Computed values

Formula; Space group; Method; r2SCAN+U band gap including 4f electrons [eV]
EuB2OF6; P-1; r2SCAN+U, with Eu²⁺ and U = 5 eV; 4.81